Calculated properties

formula	system	theory	remark	decadic logarithm of the uptake rate ratio r(W(110))/r(Si3N4) at 150 °C	decadic logarithm of the uptake rate ratio r(W(110))/r(Si3N4) at 250 °C	decadic logarithm of the uptake rate ratio r(W(110))/r(Si3N4) at 350 °C
bare W(110) against amorphous Si3N4 having 4.3 NH2 and 4.3 NH sites per nm²	initial uptake of SiH3(NSi2H6) after the inhibitor (dimethylamino)trimethylsilane (100 Pa; a full layer wherever it stays), precursor at 10 Pa	transition-state theory on r²SCAN+rVV10 (no better than guessing on published processes)	this method missed its lab check on sticking probabilities; first steps on ideal surfaces, not a film's selectivity; one patch of a glass that a learned potential made; the slab has a lower form; this approach missed its lab check on selectivity; uptake on Si3N4 may be too low; uptake on W(110) may be too high	9.0	8.3	7.8